First-principles data

When the (01-15) facet of zirconium tantalum carbide ZrTa2C2 (space group R-3m) is calculated with the study of adsorption in HSE06+D4 (starting from r²SCAN's structures), the E_ads(O) from HSE06+D4 is -2.90 eV.